First-principles data

| compound | symmetry | case | theory | remark | result |
|---|---|---|---|---|---|
| MgSn$_5$O$_6$ | P4mm | under biaxial strain of -2% in the (001) plane | r²SCAN+D3(BJ) | - | strain-induced change in total energy 9.187 meV atom⁻¹; average in-plane normal stress (+ tensile, − compressive) -4.171 GPa |
| TiPtGe | P4/nmm | under biaxial strain of +2.25% in the (001) plane | PET-OMAD-S (machine-learned potential) | - | strain-induced change in total energy 9.773 meV atom⁻¹; average in-plane normal stress (+ tensile, − compressive) 3.981 GPa |
| BiSbP$_2$Te$_6$ | Cm | under biaxial strain of -1.5% in the (100) plane | r²SCAN+D3(BJ) | - | strain-induced change in total energy 3.232 meV atom⁻¹; average in-plane normal stress (+ tensile, − compressive) -1.123 GPa |
| Zr5Ni4Al | P4/m | +1.6% uniaxial strain along [110] | EAM (force field) | - | strain-induced change in total energy 0.570 meV atom⁻¹; applied uniaxial stress (σ > 0 for tension) 0.679 GPa |
| SrAg2SeTe | P3m1 | +3% biaxial strain in the (10-10) plane, other dimensions held | PET-OMAD-S (machine-learned potential) | - | strain-induced change in total energy 14.47 meV atom⁻¹; average in-plane normal stress (+ tensile, − compressive) 2.808 GPa |
| CuAl$_8$ | I4/mmm | under biaxial strain of +1% in the (001) plane | MACE-MPA-0 (machine-learned potential) | - | strain-induced change in total energy 1.061 meV atom⁻¹; average in-plane normal stress (+ tensile, − compressive) 1.062 GPa |
| NaScS$_2$ | R$\bar{3}$m | [11$\bar{2}$0] axis strained uniaxially by +1.5% | DFT-PBEsol | - | strain-induced change in total energy 1.307 meV atom⁻¹; applied uniaxial stress (σ > 0 for tension) 1.523 GPa |
| M'-YTaO4 | P2/c | +3.6% shear strain between [100] and [010] | DFT-r2SCAN | - | strain-induced change in total energy 3.679 meV atom⁻¹; tangential stress 2.660 GPa |
| CuCl$_2$ | - | two-dimensional crystal, uniaxial strain of -2.4% in the sheet plane, transverse to the shortest primitive vector | DFT-r2SCAN | - | strain-induced change in total energy 1.325 meV atom⁻¹; uniaxial stress (tension positive) -0.315 N/m |
| SrPdIn$_3$Ga | Cm | [010] axis strained uniaxially by -1% | PET-OMAD-S (machine-learned potential) | - | strain-induced change in total energy 0.354 meV atom⁻¹; applied uniaxial stress (σ > 0 for tension) -0.488 GPa |
| scheelite-type ScVO$_4$ | - | (001) in-plane biaxial strain of +1%, no out-of-plane cell relaxation | SevenNet-l3i5 (machine-learned potential) | - | strain-induced change in total energy 2.757 meV atom⁻¹; average in-plane normal stress (+ tensile, − compressive) 3.982 GPa |
| Ne | Im$\bar{3}$m | under biaxial strain of +2% in the (001) plane | DFT (LDA) | - | strain-induced change in total energy 0.031 meV atom⁻¹; average in-plane normal stress (+ tensile, − compressive) -0.081 GPa |
| Hf$_3$VCo$_4$ | P4/mmm | under biaxial strain of +2% in the (001) plane | SevenNet-l3i5 (machine-learned potential) | - | strain-induced change in total energy 5.571 meV atom⁻¹; average in-plane normal stress (+ tensile, − compressive) 3.200 GPa |
| HfSSe | P6$_3$mc | [1$\bar{1}$00] axis strained uniaxially by -0.75% | DFT (LDA) | - | strain-induced change in total energy 0.595 meV atom⁻¹; applied uniaxial stress (σ > 0 for tension) -0.989 GPa |
| m-ZrO$_2$ | - | [100]–[010] shear strain: +4.5% | PET-OMat-S (machine-learned potential) | - | strain-induced change in total energy 8.630 meV atom⁻¹; tangential stress 5.043 GPa |
| ordered Na$_{0.5}$Li$_{0.5}$BC | P$\bar{6}$m2 | [0001] axis strained uniaxially by +3% | DFT-r2SCAN | doubtful | strain-induced change in total energy 4.840 meV atom⁻¹ |